DFT results

## Sr2Ca3Bi4 in P21/c, (10-2) surface
r²SCAN+rVV10 results
surface energy per unit area: 0.68 J m⁻²

## W$_3$Mo$_4$ in I4/mmm, No. 139, (118) face
r²SCAN results
surface energy per unit area: 3.51 J m⁻²

## Fe$_2$CoB$_2$ in P4/mbm, No. 127, (111) face
r²SCAN results
surface energy per unit area: 2.87 J m⁻²

## TaMn3Ni12 in Im-3m, (110) surface
r²SCAN results
surface energy per unit area: 2.47 J m⁻²

## FeGa in P4/mmm, No. 123, (110) face
r²SCAN results
surface energy per unit area: 1.11 J m⁻²

## V$_5$GaC$_2$ in Immm, No. 71, (012) face
r²SCAN results
surface energy per unit area: 2.72 J m⁻²

## CaIn$_2$O$_4$ in Fd$\bar{3}$m, No. 227, (311) face
r²SCAN results
surface energy per unit area: 1.32 J m⁻²

## Ge$_4$TeSe$_3$ in R3m, No. 160, (10$\bar{1}$1) face
r²SCAN+rVV10 results
surface energy per unit area: 0.39 J m⁻²

## BiMoO4 in P-1, (11-1) surface
r²SCAN results
surface energy per unit area: 0.33 J m⁻²

## La$_3$Bi$_2$Se in P$\bar{3}$m1, No. 164, (10$\bar{1}$2) face
GGA-PBEsol results
surface energy per unit area: 0.53 J m⁻²

## Mn$_6$CoRu in Cmmm, No. 65, (010) face
r²SCAN results
surface energy per unit area: 2.12 J m⁻²

## SiSe in Cmc2$_1$, No. 36, (010) face
r²SCAN+D4 results
surface energy per unit area: 0.12 J m⁻²